Calculated properties

| Compound | Case | Functional | Remark | Smallest-magnitude principal value of the ¹⁹⁷Au hyperfine tensor [MHz] | Intermediate-magnitude principal value of the ¹⁹⁷Au hyperfine tensor [MHz] | Largest-magnitude principal value of the ¹⁹⁷Au hyperfine tensor [MHz] | Core contribution to the ¹⁹⁷Au Fermi-contact term (A$_{1c}$) [MHz] |
|---|---|---|---|---|---|---|---|
| c-Si | Cr$_\text{i}$-Au$_\text{Si}$ pair, charge -1, spin 2, about Cs symmetry, nucleus: Au with 4 Si at 2.32 to 2.48 Å and 1 Cr at 2.59 Å, part of the defect, 2.59 Å from the atom with the most spin | HSE06 hybrid DFT | transition-metal guests' couplings missed their lab check; sensitive to the k-mesh; rough, as it's sensitive to the k-mesh | 2.75 | 10.7 | 11.8 | 0.21 |